Simulation summary

LiGeBO4 (I-4), N on O's site; r²SCAN with HSE06 band edges; unpaired electrons (charge +3): 0.00; unpaired electrons (charge +2): 1; unpaired electrons (charge +1): 0.00; unpaired electrons (charge 0): 1; unpaired electrons (charge -1): 0.00
Pb2O3 (dilead trioxide) (#14); r²SCAN with HSE06 band edges; n type limit below conduction band: 0.36 eV
orthorhombic barium digermanide, (101) face, Ge termination above BaGe3, from the bulk band edges; r²SCAN; electron affinity: 2.99 eV
chalcopyrite MgSnP2, hydrogen in an interstitial position; HSE; transition level above valence band (+1/-1): 1.56 eV; transition level below conduction band (+1/-1): 0.54 eV